Q: What does DFT-r2SCAN give for Hf2InC (R-3m)?
A: The magnetic moment is 0.00 μB/atom.

Task: estimate the r2SCANh result for dreyerite (BiVO4).
Answer: magnetic moment 0.00 μB/atom

Task: estimate the DD-RSH-CAM with spin-orbit coupling result for CdSiSb2 (I-42d).
Answer: calculated VBM–CBM gap 0.80 eV

Task: estimate the harmonic phonons in HSE06 (as a correction to r2SCAN's) result for La2ZnSnO6 (P21/c, monoclinic) (element: Sn).
Answer: HSE06 rms displacement of Sn along one axis at 0 K 0.0297 angstrom and HSE06 rms displacement of Sn along one axis at 298 K 0.06 angstrom

Task: estimate the r2SCAN+rVV10 result for the (0001) surface of YTa3S6 (P6322, hexagonal).
Answer: surface energy γ 1.24 J/m2

Q: What does DFT-r2SCAN give for MoRu3Si4 (R3, rhombohedral)?
A: The volume per atom is 13.3 Å^3/atom.

Q: What does DFT-r2SCAN give for BaSc3Te6 (C2/m, monoclinic)?
A: The D_calc is 4.68 g/cm³, the E_compound − E_competing phases is 40 meV/atom, the cohesive energy is 4.25 eV atom⁻¹ and the density of states at the Fermi level is 0.21 per eV per atom.

Q: What does r2SCAN+rVV10 give for DyMg2S3 (P-3m1, trigonal)?
A: The shear modulus is 56 GPa and the tensile modulus is 138 GPa.

Task: estimate the Boltzmann equation in r2SCAN, with Ga's mass set to 157.2 result for Ga2O3 (Ia-3) (temperature: 300, mass of: Ga, mass: 157.2).
Answer: Tr(κph)/3 at T = 300 K from the phonon Boltzmann equation at the r2SCAN level, with one atomic species assigned a different mass 8.39 W/mK, maximum directional κL at 300 K from the r2SCAN phonon Boltzmann transport equation with one element's mass modified 8.39 W/mK, r2SCAN BTE phonon thermal conductivity κph in the direction of poorest heat conduction at 300 K, with one element assigned a different mass 8.39 W/mK, ratio of maximum to minimum directional lattice thermal conductivity at 300 K from the Boltzmann transport equation with r2SCAN and an altered atomic mass for one element 1.00, mean phonon thermal conductivity of the isotopically pure crystal at 300 K from the Boltzmann transport equation in r2SCAN, with the mass of one element altered 8.47 W/mK and mean relative phonon linewidth at 300 K (BTE, r2SCAN, one element's mass changed) 2.60 %

Q: What does AMSET without the carriers' screening of phonons (r2SCAN's bands fitted to HSE06's, with spin-orbit coupling) give for Ga2GeS (I-42d, tetragonal) (temperature: 900, bands: hse06, carriers: holes, doping: 19)?
A: The Seebeck coefficient calculated with AMSET at 900 K and a hole concentration of 10¹⁹ cm⁻³ is 576 μV/K, the AMSET-calculated p-type power factor maximized over carrier concentration at 900 K is 48.2 μW/(cm K²), the AMSET best-axis power factor S²σ at optimal hole doping at 900 K is 53.3 μW/(cm K²), the AMSET p-type PF_best/PF_worst at 900 K and the optimal doping for the best axis is 1.2 and the p-type zT_max at 900 K for an assumed κ_lat is 1.99.

Task: estimate the r2SCAN+rVV10 result for Ba3Sr3Ag4Te14 (P-3, trigonal).
Answer: magnetic moment 0.00 μB/atom

Q: What does linear response in LDA give for ScAsS (P3m1)?
A: The highest Stoner factor is 0.43.